Computed values

1. Ta((CH3)3CNH)(NH3) adsorbed on N-terminated ε-TaN(10-11): rev-vdW-DF2 shortest bond from adsorbate Ta to surface N 2.01 Å, shortest bond from adsorbate Ta to surface Ta 2.81 Å, shortest bond from adsorbate H to surface Ta 2.23 Å, shortest bond from adsorbate N to surface Ta 2.54 Å, longest C-C bond length within the adsorbate 1.55 Å, longest Ta-N bond length within the adsorbate 2.31 Å
2. Zn_i in amorphous Ta50Si20N30, relaxed from the largest voids, site-averaged: PBEsol on r2SCAN geometries (remark: the same calculation in r2SCAN missed its lab check; a learned potential made the glass; some hops don't start from their lowest state; some hops end in hardly any well; single hops understate the barrier to diffusion) barrier of the easiest single hop 1.14 eV, solution energy at the easiest hop's saddle (against bulk Zn) 1.95 eV